{"formula": "interstitial oxygen in amorphous indium zinc oxide (In:Zn = 1:3)", "case": "at a site where it rests at charge 0 as a peroxide ion, with O bonded to Zn at 1.94 Å, Zn at 2.09 Å, In at 2.42 Å, and O bonded to Zn at 2.01 Å, In at 2.16 Å, Zn at 2.50 Å, Fermi level at the conduction band minimum, against ½O2", "xc": "HSE06", "remark": "a learned potential made the glass; not checked against measurements, and a related check on crystals missed; a single hole may be bound too weakly; one site in one model", "formation energy of the defect in the -1 charge state [eV]": 0.79}
{"formula": "Mg-substituted CoAl(110) (one Al replaced in the terminating Al/Co plane)", "xc": "BEEF-vdW on rescaled rev-vdW-DF2 geometries", "remark": "the same calculation in rev-vdW-DF2 missed its lab check on pure metals", "Mg-for-Al substitution energy vs. solid magnesium and aluminum [eV]": 0.90, "impurity segregation energy, E(this site) − E(same site type 4.1 Å deep) [eV]": -0.57}
{"formula": "M-phase (P21/c) Hf0.5Zr0.5O2 (-111) film with 10 layers of metal ions and vacuum on both sides", "case": "Hf planes alternating with Zr planes, no capping or adsorbates", "xc": "r²SCAN+rVV10", "remark": "the same calculation in HSE06 missed its lab check; the k-mesh can miss a band edge", "ionisation energy from the bulk band edge (face with the higher vacuum level) [eV]": 7.25, "bulk-referenced ionization potential on the side with the lower vacuum level [eV]": 7.20}
{"formula": "amorphous InGaZnO_x (In/Ga/Zn molar ratio 5/1/6)", "case": "H atom (neighbours Zn at 1.75 Å (which has 3 O), Zn at 1.80 Å (4 O); nearest O at 2.55 and 2.75 Å) at interstitial H (charge -1; as H on metal; nearest metals Zn at 1.7 Å, Zn at 1.8 Å, Zn at 2.7 Å, Zn at 3.1 Å and Zn at 3.2 Å)", "xc": "r²SCAN", "remark": "such values missed their lab check, which had only other elements; a learned potential made the glass; usually not the lowest form at this charge; the sign means little, as η is near 1", "²H C_Q [MHz]": -0.031, "electric field gradient asymmetry parameter": 0.95}
{"formula": "gaseous CHF2I", "case": "name: difluoroiodomethane", "xc": "r²SCAN-D4//ωB97X-D3(BJ)", "remark": "this method's mean absolute error is over its lab check's limit", "vertical ionization energy [eV]": 10.08}
{"formula": "gaseous RhI(CO)3⁺", "case": "doublet, cation of: tricarbonyliodorhodium", "xc": "ωB97X-D3(BJ)", "max. bond angle C-Rh-I [degrees]": 154}
{"formula": "thermal atomic layer deposition of molybdenum on Mo(110) with MoCp(CO)2(NO) as the precursor and CH3CH(CH3)OH as the co-reactant", "case": "doses: 10 Pa for 2 s then 100 Pa for 10 s, with 5 s purges", "xc": "a mean-field microkinetic model on r²SCAN+rVV10//rev-vdW-DF2 (worse than guessing on published processes)", "remark": "this model missed its lab check; the model has no sink for the precursor's carbon, so any that stays limits growth; no growth of Mo, with solid C favoured; that may be false, as this functional puts deposition too far uphill", "net per-cycle Mo growth at 100 °C [atoms/nm²]": 0.00, "net per-cycle Mo growth at 200 °C [atoms/nm²]": 0.00, "net per-cycle Mo growth at 300 °C [atoms/nm²]": 0.00, "net per-cycle Mo growth at 400 °C [atoms/nm²]": 0.00}
{"formula": "interstitial oxygen near the interface between Si4O5N2 and Si(001)", "case": "5.0 Å into the amorphous Si4O5N2 from interface 2, bonded to 1 N + 1 Si at charge 0, bonded to 2 Si at charge -2", "xc": "TASK", "remark": "one site in one model; not converged with the cell's size; its depth differs with its charge; the same calculation in HSE06 missed its lab check", "effective correlation energy U_eff at charge state -1 [eV]": 0.00}
{"formula": "gas-phase abstraction Ir(MeCp)(chd) + Cl → Ir(cyclo[C(CH2)CHCHCHCH])(chd) + HCl", "case": "chd: 1,3-cyclohexadiene", "xc": "ωB97X-D3(BJ)", "first product's Hirshfeld charge on iridium [e]": 0.16, "r_Cl–H (new bond in product 2) [Å]": 1.28, "second-product Mayer bond order for the newly created Cl–H bond": 0.99, "Hirshfeld partial charge q(Cl) in the second product [e]": -0.13}
{"formula": "Σ27 (552)[1-10] symmetric tilt grain boundary in CsCl-type RuAl", "xc": "PBEsol + Landauer transport", "remark": "the same calculation in r2SCAN missed its lab check on pure metals' clean boundaries; its magnetic state is unsure", "spin-resolved specific resistance (spin up) [fΩ m²]": 2.53, "spin-down specific resistance [fΩ m²]": 2.52}
{"formula": "a-InGaZnO4 (low density, 5.24 g/cc)", "case": "O atom (bonded to 2 In and 1 Ga; 3.68 Å from the defect) at an O vacancy (charge +2; the missing O was bonded to 3 In and 1 Zn; nearest metals In at 2.4 Å, In at 2.6 Å, Zn at 2.8 Å, In at 3.2 Å and Zn at 3.3 Å)", "xc": "r²SCAN", "remark": "not checked against measurements; a learned potential made the glass; includes a lasting rearrangement of the glass; without the cell's charged background, about 0.2 eV higher per unit of positive charge; with the core hole its sign may differ", "O 1s BE shift (initial state only) vs. mean O BE of the defect-free film [eV]": 0.32, "O 1s binding energy shift in the initial-state approximation, relative to the same atom without the defect [eV]": 0.07}
{"formula": "gaseous Ge(O)Me", "case": "name: methyloxogermanium", "xc": "binary-encounter-Bethe (BEB) theory on Hartree-Fock orbitals with an ωB97M-V threshold", "remark": "not checked against measurements; its ionization threshold is unsure", "total EI cross section (10 eV) [Å²]": 0.172, "total EI cross section (12 eV) [Å²]": 0.580, "total EI cross section (15 eV) [Å²]": 1.25, "total EI cross section (20 eV) [Å²]": 2.84, "total EI cross section (30 eV) [Å²]": 5.17, "total EI cross section (50 eV) [Å²]": 7.03}
{"formula": "diamond cubic Si", "case": "Pt at a substitutional site next to N at a substitutional site, defect charge +1, point group C3v", "xc": "HSE06 at r²SCAN's lattice", "N–Si separation averaged over 3 neighbours of the defect's nitrogen atom (64-site supercell) [Å]": 1.909}
{"formula": "Ce-substituted Pca2₁ HfO2, 6.25% of cation sites", "case": "(001) film biaxially strained by +2%, one Hf30Ce2O64 SQS, P reversal in 32 f.u., lowest path found, path unconstrained", "xc": "PBEsol", "remark": "not checked against measurements; the path passes a structure below both polar states; its saddle is one of uniform reversal", "ferroelectric switching barrier [meV per formula unit]": 15.1}
{"formula": "adsorbate-free W(100)", "case": "one impact of a neutral 8 eV He atom, incident along the normal, on a line that passes 1.36 Å from W at the top and 1.23 Å from W 1.5 Å below the top, slab at 0 K, at the moment of the greatest force on the projectile", "xc": "r²SCAN molecular dynamics", "remark": "one trajectory, not a mean", "net force on the projectile [eV/Å]": 11.9, "distance between the projectile and the nearest W atom [Å]": 1.43, "instantaneous penetration depth of the projectile from the topmost host atom (negative above it) [Å]": 0.14, "projectile kinetic energy [eV]": 1.07}
{"formula": "amorphous SiO2 surface with a coverage of 4.1 OH/nm²", "case": "etch step (*O)2Si(OH)2 + HF(g) → (*O)SiF(OH)2 + *OH (HF breaking the Si-O back bond; once the site has reacted with 1 H2O), initial d(Si-O) = 1.61, 1.63, 1.63, 1.63 Å at the reacting Si, 1.63 Å bond broken, cell area 1.45 nm²", "xc": "rev-vdW-DF2//r²SCAN+rVV10", "remark": "r2SCAN+rVV10 missed its lab check on barriers; one patch of a glass that a learned potential made; one site of one small amorphous model; the surface is metastable, as it has a lower form", "energy barrier from the adsorbed reactants to the transition state [eV]": 1.23, "TS energy relative to isolated reactants [eV]": 0.65, "Ea,rev [eV]": 1.01}